* SiOCN glass (H atomic fraction 11%, model stoichiometry Si40O40N18C10H14), reaction Si-C + HCl → Si-Cl + H-C of one molecule with one Si-C bond, one representative 1.88 Å Si–C bond, first shell of attacked Si: 2 O + 2 C, of leaving C: 2 H + 2 Si at 106°, 107° and 120° from the bond, values for the reacted structure: r²SCAN+rVV10 (remark: the glass is a bond-switching model) net charge on the attacked Si by Bader partitioning 3.02 e, net Bader charge on the departing C -0.74 e, QTAIM charge of the molecule's Cl atom -0.74 e, Bader charge q(H) of the transferred atom 0.04 e
* a-SiC:H with 42 at.% H (modeled as Si40C44H60), reaction Si-CH3 + H2S → Si-SH + CH4 of one molecule with one Si-CH3 bond, silicon–carbon bond of 1.88 Å taken as representative, attacked silicon with 4 C neighbours, leaving carbon bonded to 3 H and 1 Si at 106°, 108° and 120° to the bond, in the product: r²SCAN+rVV10 (remark: the glass is a bond-switching model) net charge on the attacked Si by Bader partitioning 2.74 e, QTAIM charge of the molecule's S atom -0.63 e